rock-salt titanium(IV) carbide, +1.5% uniaxial deformation along [110], cell otherwise fixed / HSE06 hybrid DFT / calculated electronic band gap: 0.00 eV
AgBC4N4 (silver tetracyanoborate) (#215), +1.5% uniaxial deformation along [111] / GLLB-SC / calculated electronic band gap: 7.34 eV
GeSi2VW2 (#65), fixed Ti2VSi2Ge cell / AM05 / calculated electronic band gap: 0.00 eV
AlBGa4N6 (#146), +1% uniaxial deformation along [0001] / HSE06 hybrid DFT / calculated electronic band gap: 3.97 eV